- IrRhTi4 in P4/mmm: DFT (r2SCAN) absorption of a small sphere in water (400 to 700 nm) 11 μm²/μm³, absorption of a small sphere in water (700 to 1350 nm) 3.6 μm²/μm³
- VCuZnAl in P4mm: DFT (r2SCAN) absorption of a small sphere in water (400 to 700 nm) 12 μm²/μm³, absorption of a small sphere in water (700 to 1350 nm) 3.3 μm²/μm³
- SnWTi2 in P4/mmm: DFT (r2SCAN) absorption of a small sphere in water (400 to 700 nm) 10 μm²/μm³, absorption of a small sphere in water (700 to 1350 nm) 3.6 μm²/μm³
- Sc6Ge2PS3 in C2/m: DFT (r2SCAN) absorption of a small sphere in water (400 to 700 nm) 17 μm²/μm³, absorption of a small sphere in water (700 to 1350 nm) 6.7 μm²/μm³